Computed values

Q: What does r2SCAN+D3(BJ) give for a neutral Cu_i center in Cd6SSe2Te3 in Pmm2 (24-atom cell, from the pure elements) (remark: doubtful: it includes the strain energy of another functional's geometry)?
A: The energy of formation is 2.0 eV.

Task: estimate the r²SCAN result for a N_O center (site 1 of 2) in FeSO4F in C2/c (1 in 16) (remark: not the ground state).
Answer: M_tot per cell 19 μB and largest local spin magnetic moment μ_spin 4.130 μB

Q: What does HSE12s give for a (001) film of YSc2Te4 (about 13 Å thick (on the ordered crystal's own axes), with Se for the outermost Te)?
A: The vacuum work function is 4.5 eV.

Task: estimate the GGA-PBEsol result for the (100) surface of trilead tetraoxide in Pbam (6.8 Å film).
Answer: EA 4.6 eV